First-principles data

| formula | symmetry | functional | remark | highest zone-center phonon frequency [cm-1] |
|---|---|---|---|---|
| CdInAsS | R3m | DFT (PBEsol) | without LO-TO splitting | 270 |
| CdHgZn$_4$Te$_6$ | P3m1 | Stillinger-Weber (force field) | without LO-TO splitting | 273 |